DFT results

- Si(111)–SiO₂ interface model 2, Si dangling bond (backed by three Si, a centre of the Pb family) (charge 0; spin moment 1 μB; 1.6 Å into the Si from the interface; nearest its centre are Si at 0.0 Å, Si at 2.3 Å and Si at 2.3 Å) in a stack: PBEsol on HSE06 geometries (remark: atoms' shifts narrowly missed their lab check; one small model of the interface) defect-induced Si 2p BE shift in the initial-state approximation (one atom, 3.9 Å from the defect center) 0.00 eV, defect-induced Si 2p BE shift without final-state effects (mean of 2 atoms 4.0 Å from the defect center) 0.00 eV, defect-induced O 1s BE shift without final-state effects (mean of 2 atoms 4.3 Å from the defect center) 0.00 eV